First-principles data

Bi₅Ti₃In (P6/mmm, #191) by WC (remark: doubtful) → electronic DOS in a window of about ±0.2 eV centered on the Fermi energy 0.775 states/eV per atom
RuNb₃ (Cmcm, #63), +2% isotropic strain within the (001) plane by WC → electronic DOS in a window of about ±0.2 eV centered on the Fermi energy 0.617 states/eV per atom
A15 PtMo₃ (Pm-3n, #223), at p = 10 GPa by LAK → electronic DOS in a window of about ±0.2 eV centered on the Fermi energy 1.056 states/eV per atom
Ga₂Cu₃Ni₃ (Pmmm, #47) by vdW-DF3-opt2 → electronic DOS in a window of about ±0.2 eV centered on the Fermi energy 0.357 states/eV per atom
infinite-layer CuSrO₂ (P4/mmm, #123) by mBEEF → electronic DOS in a window of about ±0.2 eV centered on the Fermi energy 0.179 states/eV per atom, average band velocity magnitude at E_F 6.785 10⁵ m/s
Sc5AsTe4 (Immm) by DFT (LDA) → electronic DOS in a window of about ±0.2 eV centered on the Fermi energy 0.749 states/eV per atom
ordered Ta₀.₅Nb₀.₅Sn₂ (I422, #97), +1.5% isotropic strain within the (110) plane by HSE12s → electronic DOS in a window of about ±0.2 eV centered on the Fermi energy 0.490 states/eV per atom, elastic strain energy 7.138 meV/atom, mean in-plane stress σ_∥ (positive = tensile) 3.341 GPa
TiBi2Sb (Cmc21) by SCAN → electronic DOS in a window of about ±0.2 eV centered on the Fermi energy 0.514 states/eV per atom
Au₂Hf (I4/mmm, #139), at p = 3 GPa by r2SCAN+SOC → electronic DOS in a window of about ±0.2 eV centered on the Fermi energy 0.469 states/eV per atom, average band velocity magnitude at E_F 3.112 10⁵ m/s
Al2Ga2N3As (P3m1), -3.6% uniaxial strain along [0001] by DFT-PBEsol → electronic DOS in a window of about ±0.2 eV centered on the Fermi energy 0.102 states/eV per atom, elastic strain energy 11.63 meV/atom, σ_uniaxial (tensile > 0) -7.345 GPa
GaPtMo (Cmmm, #65) by HISS+SOC (remark: doubtful: it relaxed to a cell whose proportions differ from the given one's by over 8%) → electronic DOS in a window of about ±0.2 eV centered on the Fermi energy 0.250 states/eV per atom
HgPb₄Se₅ (I4/mmm, #139) by GAM → electronic DOS in a window of about ±0.2 eV centered on the Fermi energy 0.097 states/eV per atom
Al₅Ni₂Ru₃ (P2/m, #10) by LAK → electronic DOS in a window of about ±0.2 eV centered on the Fermi energy 0.193 states/eV per atom
Ti₂PBi (P6₃/mmc, #194) by DFT-PBEsol → electronic DOS in a window of about ±0.2 eV centered on the Fermi energy 0.438 states/eV per atom
Ta₂SnS₂Se₄ (P3m1, #156) by r2SCAN+D3(BJ) → electronic DOS in a window of about ±0.2 eV centered on the Fermi energy 0.529 states/eV per atom
PdCoSi (P4/nmm, #129), in the PdPtSi lattice by DFT-HSE06 → electronic DOS in a window of about ±0.2 eV centered on the Fermi energy 0.332 states/eV per atom